r2SCAN shifted to the HSE06 gap predicts that Ta<sub>2</sub>Ti<sub>2</sub>Pb<sub>4</sub>O<sub>13</sub> (space group Imm2, orthorhombic) has an E<sub>onset</sub> (direct absorption, α = 1/μm) of 3.42 eV, a calculated E<sub>onset</sub> − E<sub>g</sub> of 0.85 eV, an E<sub>onset</sub> (direct absorption, α = 10/μm) of 4.19 eV, a direct optical absorption coefficient α at λ = 589 nm of 0.00 per μm and a η<sub>max</sub> of an ideal 0.5 μm thick solar cell (direct transitions only) of 1.4 %.
r2SCAN+rVV10 shifted to the HSE06 gap gives C<sub>12</sub>H<sub>10</sub>Cu<sub>3</sub>N<sub>36</sub>O<sub>2</sub> (space group P-1, triclinic) an E<sub>onset</sub> (direct absorption, α = 1/μm) of 3.25 eV, a calculated E<sub>onset</sub> − E<sub>g</sub> of 0.11 eV, an E<sub>onset</sub> (direct absorption, α = 10/μm) of 5.54 eV, a direct optical absorption coefficient α at λ = 589 nm of 0.00 per μm and a η<sub>max</sub> of an ideal 0.5 μm thick solar cell (direct transitions only) of 2.1 %.